Simulation summary

| Formula | Symmetry | System | Method | Result |
|---|---|---|---|---|
| In4B2N3As3 | P3m1 | - | DFT (r2SCAN) | density of states within about 0.4 eV of the Fermi level 0.231 states/eV per atom |
| Hf-Nb-Ru-Ir compound Hf3Nb3Ru4Ir2 | P4/mmm | on the lattice of Hf3Zr3Ru4Ir2 | DFT (PBEsol) | density of states within about 0.4 eV of the Fermi level 1.144 states/eV per atom |
| Ta-W-Nb compound Ta6W5Nb | Immm | -0.5% biaxial strain in the (001) plane | DFT (r2SCAN) | density of states within about 0.4 eV of the Fermi level 0.837 states/eV per atom; energy relative to the unstrained cell 0.924 meV/atom; mean in-plane stress, positive in tension -1.769 GPa |
| W2VO6 (tungsten vanadium oxide) | P42/mnm | - | MVS | density of states within about 0.4 eV of the Fermi level 0.314 states/eV per atom; spin polarisation near the Fermi level 53.70 %; largest spin moment on one atom 1.845 μB |
| Ir2CoPdSi2 | P3m1 | - | DFT (PBEsol) | density of states within about 0.4 eV of the Fermi level 0.648 states/eV per atom; spin polarisation near the Fermi level -25.05 %; largest spin moment on one atom 1.081 μB |
| Al6N3P2As | Pmm2 | at 16 GPa | DFT (PBEsol) | density of states within about 0.4 eV of the Fermi level 0.149 states/eV per atom |
| NbW3Se7Te | P3m1 | -3% uniaxial strain along [1-100] | rVV10 | density of states within about 0.4 eV of the Fermi level 0.274 states/eV per atom; energy relative to the unstrained cell 7.004 meV/atom; uniaxial stress, positive in tension -3.317 GPa |
| ScTl3C3 (scandium thallium carbide) | P63/mmc | - | rev-vdW-DF2 | density of states within about 0.4 eV of the Fermi level 0.236 states/eV per atom |
| TiSeS | P-4m2 | - | DFT (r2SCAN) | density of states within about 0.4 eV of the Fermi level 0.201 states/eV per atom |
| MgIr2S6 (magnesium iridium sulfide) | Cmmm | - | DFT (PBEsol) | density of states within about 0.4 eV of the Fermi level 0.736 states/eV per atom |
| ScTiRu6B | I-4m2 | - | DFT (r2SCAN) | density of states within about 0.4 eV of the Fermi level 1.143 states/eV per atom |
| Y-Zn-Ga compound Y3ZnGa2 | I4/mmm | -1.5% biaxial strain in the (001) plane | vdW-DF-cx | density of states within about 0.4 eV of the Fermi level 0.602 states/eV per atom |